Simulation summary

SrPdPtGe₂ (space group No. 119) / r2SCAN meta-GGA / field gradient Vzz (Sr) -2.62 ×10²¹ V/m² / field gradient's asymmetry (Sr) 0.00 / quadrupole coupling size (Sr) 19.3 MHz / highest NQR line (Sr) 3.21 MHz / field gradient Vzz (Pd) 3.26 ×10²¹ V/m² / field gradient's asymmetry (Pd) 0.00
Eu₂AsI (space group No. 166) / r2SCAN+rVV10 / permittivity at 633 nm (ε1) 7.1 / permittivity at 633 nm (ε2) 2.8